1. 4H-SiC, manganese replacing carbon, at the 2a Wyckoff position with 4 Si nearest neighbours, average distance 1.89 Å: HSE06 (remark: less sure for a partly filled d or f shell; the host's gap may be too narrow; this method missed its lab check) transition level ε(+2/+1) measured from the VBM 1.48 eV, transition level ε(+2/+1) measured down from the CBM 1.65 eV, transition level ε(+1/0) measured from the VBM 2.07 eV, transition level ε(+1/0) measured down from the CBM 1.07 eV, transition level ε(0/-1) measured from the VBM 2.73 eV, transition level ε(0/-1) measured down from the CBM 0.41 eV
2. gallium zinc oxide (amorphous, 1 Ga per 5 Zn), Ga atom (bonded to 4 O; 3.52 Å from the defect) at an O vacancy holding two H (charge 0; as two H on metals; the missing O was bonded to 4 Zn; nearest metals Zn at 1.7 Å, Zn at 1.8 Å, Zn at 2.8 Å, Zn at 2.9 Å and Zn at 3.7 Å): r2SCAN (remark: such values missed their lab check; a learned potential made the glass; the sign means little, as η is near 1) gallium-71 quadrupolar coupling C_Q -12.7 MHz, asymmetry ηQ of the quadrupole coupling tensor 0.96
3. free-standing ZrO₂ slab (parent phase: non-polar orthorhombic Pbcn, orientation: (011), cation layers: 8), Miller indices referred to a 5.0 × 5.6 × 5.2 Å cell, 3 H₂O adsorbed per 38 Å² surface cell on each side: r2SCAN+rVV10 (remark: not checked against measurements; the Pbcn crystal isn't quite a minimum; sensitive to the arrangement of H) mean cation–anion bond length in cation layer 1 (numbered from the higher-vacuum-level side) 2.123 Å, mean cation–anion bond length in cation layer 2 (numbered from the higher-vacuum-level side) 2.109 Å, mean cation–anion bond length in cation layer 3 (numbered from the higher-vacuum-level side) 2.097 Å, mean cation–anion bond length in cation layer 4 (numbered from the higher-vacuum-level side) 2.098 Å, mean cation–anion bond length in cation layer 5 (numbered from the higher-vacuum-level side) 2.098 Å, mean cation–anion bond length in cation layer 6 (numbered from the higher-vacuum-level side) 2.098 Å
4. α-cristobalite SiO₂(101) at a single-silanol coverage of 4.9 groups/nm², etch step (*O)3Si(CF3) + HCl(g) → (*O)2SiCl(CF3) + *OH (HCl breaking the Si-O back bond), simulation box with 1.63 nm² in-plane area: transition-state theory on RPBE//r2SCAN+rVV10 (remark: r2SCAN+rVV10 missed its lab check on barriers) log10 reaction rate (s⁻¹ per free site, from gas, 1 Torr, 25 °C) -28.0, log10 reaction rate (s⁻¹ per free site, from gas, 1 Torr, 250 °C) -15.1, log10 reaction rate (s⁻¹ per free site, from gas, 1 Torr, 600 °C) -8.1
5. reaction Co(iPr-dad)2(g) + SiH3N(CH3)2(g) → CoSi(s) + 2 CH3CH(CH3)NCCHNC(CH3)CH3(g) + CH3NCH2(g) + 4 H2(g), iPr-dad: 1,4-diisopropyl-1,4-diazabutadiene: optB88-vdW//rev-vdW-DF2 (remark: this method missed its lab check, putting depositions too far uphill) electronic contribution to the reaction energy 4.13 eV, thermodynamic driving force as ΔG of reaction at 200 °C, each gas at 1 bar -0.19 eV, thermodynamic driving force as ΔG of reaction at 300 °C, each gas at 1 bar -0.94 eV, thermodynamic driving force as ΔG of reaction at 400 °C, each gas at 1 bar -1.69 eV
6. the reaction CH2CCHCCH2* → CH2CCHCCH* + H* on Ni/Si-terminated NiSi(111): harmonic transition-state theory on r2SCAN+rVV10//rev-vdW-DF2 (remark: the same calculation in rev-vdW-DF2 missed its lab check on barriers; the surface itself rearranges) base-10 logarithm of the forward reaction rate constant in s⁻¹ at 200 °C 0.3, base-10 logarithm of the forward reaction rate constant in s⁻¹ at 300 °C 2.5, base-10 logarithm of the forward reaction rate constant in s⁻¹ at 400 °C 4.0, log10 of the reverse rate constant in s⁻¹ at 300 °C, per site at unit coverages -0.8
7. Hf-substituted perovskite SrTiO₃ (1 Hf on Ti sites per 4 formula units), (001) layer biaxially strained by -3%, P4 space group: PBEsol (remark: not checked against measurements; for one orientation of the dopants) minimum Γ-point optical phonon wavenumber (20-atom cell, without LO/TO splitting) 92 cm-1, highest Γ-point optical phonon frequency (20-atom cell, without LO-TO splitting) 854 cm-1
8. *Al(CH₃)₂Cl → *Al(CH₃)₂ + *Cl over Mo(110): RPBE//rev-vdW-DF2 (remark: it probably has a faster way to split) forward barrier Ea,fwd, referenced to the adsorbed reactant 0.02 eV, transition-state level on the energy profile, with the gas-phase reactant as zero -0.78 eV
9. an adlayer of atomic O on Ru(10-15), 1.35 nm² cell: rev-vdW-DF2 E_form per adsorbate (mean, 14.8 nm⁻², O₂(g) reference) -2.22 eV, E_form per adsorbate (mean, 17.7 nm⁻², O₂(g) reference) -2.03 eV
10. a-In–Ga–Zn–O with cation ratio In:Ga:Zn = 1:3:6, O atom (bonded to 2 Ga and 1 Zn; 3.86 Å from the defect) at an O vacancy holding one H (charge -1; as H on metal; the missing O was bonded to 2 Ga and 1 Zn; nearest metals Ga at 1.8 Å, Zn at 2.0 Å, Ga at 2.4 Å, Zn at 2.5 Å and Zn at 3.1 Å): LAK on r2SCAN geometries (remark: such values missed their lab check; a learned potential made the glass; it may ionize in a larger cell; metals trap two of the electrons, and in HSE06 such forms are almost never as stable as charge +1) NQCC C_Q for ¹⁷O 5.13 MHz
11. CO2 adsorbed on Ge(100)-(2×1), with one Cl on each dimer atom, coverage 0.78 per nm², intact: r2SCAN+rVV10 (remark: not checked against measurements) adsorption energy, defined as E(adsorbate/surface) − E(surface) − E(free adsorbate) -0.33 eV
12. reaction Mo(N(CH3)2)* → Mo(CH3NCH2)* + H* on hexagonal MoSi2(10-11): non-spin-polarized r2SCAN+rVV10//rev-vdW-DF2 in VASP (remark: the same calculation in rev-vdW-DF2 missed its lab check; these minima needn't be the lowest) Ea (forward, from the last local minimum before the TS) 0.596 eV, reverse reaction barrier, Eb,rev, from the minimum reached by downhill relaxation from the TS to the product side 0.253 eV
13. a-Al₂O₃ with a surface OH coverage of 7.2 per nm², dicarbonyl(cyclopentadienyl)cobalt adsorbed, 1.11 nm² of surface per supercell: HSE06-D3(BJ)//r2SCAN+rVV10 (remark: not checked against measurements; includes a surface proton's move; one patch of a glass that a learned potential made; the slab has a lower form) adsorption energy for molecular (undissociated) adsorption, negative if favourable -0.94 eV
14. gas-phase dissociative electron attachment e⁻ + Ir(OMe)2 → Ir(OMe)⁻ + OCH3: B2GP-PLYP-D3(BJ)//ωB97X-D3(BJ) (remark: not checked against measurements; a ground state's spin is unsure; spin-contaminated) thermochemical threshold at 0 K 2.46 eV
15. first transition state in the aqueous cleavage of the Si-Si bond of SiH2(OH)-SiH2PH2 (a cluster model of phosphorus-doped silicon) by water, 3 further explicit waters, in pure water, direct path with no adduct; at this point: Si-O forms, Si-Si breaks and H transfer: ωB97M-V/SMD//B3LYP-D4 Wiberg bond index (WBI) for the Si-Si bond to the departing group 0.22, IAO charge on the central Si atom 1.30 e, intrinsic atomic orbital (IAO) charge of the departing silicon -0.19 e, Wiberg bond index of the forming Si–O bond 0.67
16. vapor-phase SiH₂ insertion into a bond of SiF₄ producing SiH₂FSiF₃: transition-state theory with Eckart tunneling on r2SCAN-D4//ωB97X-D3(BJ) (remark: the same calculation in ωB97M-V missed its lab check on rates; may be far slower at low pressure) log10 of the high-pressure-limit rate constant (cm³ molecule⁻¹ s⁻¹) at 100 °C -12.6, log10 of the high-pressure-limit rate constant (cm³ molecule⁻¹ s⁻¹) at 200 °C -12.6, log10 of the high-pressure-limit rate constant (cm³ molecule⁻¹ s⁻¹) at 300 °C -12.6, log10 of the high-pressure-limit rate constant (cm³ molecule⁻¹ s⁻¹) at 400 °C -12.5